First-principles data

[DFT (PBEsol)] Cs₂Li₂SnO₄ in C2/m: polycrystalline shear wave velocity = 2.464 km/s, elastic-constant Debye temperature T_D = 332.9 K
[DFT (PBEsol)] Al2HfO5 in C2/c: polycrystalline shear wave velocity = 4.211 km/s, elastic-constant Debye temperature T_D = 643.8 K
[DFT (PBEsol)] Cd₅MgS₄Te₂ in Pmm2: polycrystalline shear wave velocity = 1.787 km/s, elastic-constant Debye temperature T_D = 199.0 K
[DFT (PBEsol)] RbVOBr2Cl2 in C2: polycrystalline shear wave velocity = 1.091 km/s, elastic-constant Debye temperature T_D = 119.5 K